Simulation summary

| compound | symmetry | functional | remark | net moment [μB per atom] |
|---|---|---|---|---|
| B₄MnRe | Pmma, orthorhombic | r2SCAN | - | 0.0 |
| Cu₂Ga₂P₄Se₄Si₃ | P-4, tetragonal | HSE06 | - | 0.0 |
| Ca₃Cu₄Zn₄ | I-43m, cubic | r2SCAN | - | 0.0 |
| Nd5B4C4Se2S3 | Cmce | r2SCAN+rVV10 | 4f moments left out | 0.0 |